According to DFT-r2SCAN, the (11-20) surface of RbErO2 (R-3m) (3.4 Å film) (remark: doubtful: the cell isn't fully relaxed) has a magnetization M of 0.75 Bohr magnetons per atom.
According to MS-PBEl, a neutral Ti vacancy (site 1 of 2) in Ti2Mo2SSe7 (P3m1) (36-atom cell) (remark: doubtful: the cells may differ in a second way, such as a distortion that only some of them made, so their differences needn't come from the stated change) has an average DOS within approximately ±0.4 eV of the Fermi level of 0.302 states/eV per atom.
According to DFT-HSE06, Ag₂HgSiS₂Se₂ (Fmm2) has a calculated largest spacing between adjacent energy levels near the Fermi level of 1.075 eV and a calculated energy gap between occupied and unoccupied states of 1.075 eV.
At the DFT-PBEsol level, a neutral As vacancy (site 1 of 2) in Al5As4Sb (Imm2) (30-atom cell, from the pure elements) (remark: doubtful: it includes the strain energy of another functional's geometry) shows a defect formation energy of 3.48 eV.
According to DFT-r2SCAN, MgZnSnHgTe₄ (C2) has a calculated band gap of 0.84 eV.
According to rev-vdW-DF2, the As_N defect in AgH₄WNS₄ (I4̄) (1 of 4 replaced) has a calculated largest spacing between adjacent energy levels near the Fermi level of 1.672 eV and a calculated energy gap between occupied and unoccupied states of 1.672 eV.
At the DFT-HSE06 level, the Ti₂Cr₂C₃N(112̄0) surface (R3̄m) (5.9 Å slab) shows an average DOS within approximately ±0.2 eV of the Fermi level of 0.261 states/eV per atom.
At the DFT-r2SCAN level, TiAuAl (Cmcm) shows a polycrystalline shear modulus in the Voigt-Reuss-Hill approximation of 61.36 GPa, an isotropic Young's modulus in the Voigt–Reuss–Hill (VRH) scheme of 161.2 GPa, a VRH Poisson's ratio of 0.313, a longitudinal wave speed cL in a polycrystal of 4.932 km s⁻¹, a polycrystalline shear wave velocity of 2.572 km s⁻¹ and a Debye temperature from elastic constants of 338.4 K.
At the MACE-MPA-0 (machine-learned potential) level, the (110) surface of AgInHfS3 (Cmcm) (10.5 Å film) shows a surface formation energy of 0.42 J/m^2.
According to vdW-DF-cx, the O_N defect (site 3 of 3) in AlB₃N₃As (Pm) (1 of 12 replaced) has an average DOS within approximately ±0.4 eV of the Fermi level of 0.194 states/eV per atom.
At the DFT-r2SCAN level, the Ca₂ScO₃(001) surface (Immm) (14.8 Å slab) shows a work function Φ of 3.43 eV.
According to MACE-MPA-0 (machine-learned potential), the neutral Sr_Ca defect in SrCaTi₂O₆ (I4̄2m) (relative to the pure elements, supercell of 40 atoms) has a defect formation energy of -0.08 eV.